Simulation summary

BaMg2AgSi (space group I4mm), neutral Si-on-Ag antisite, 25-atom cell
functional: rMGGAC
density of states N(E) averaged over approximately EF ± 0.4 eV: 0.344 states/eV per atom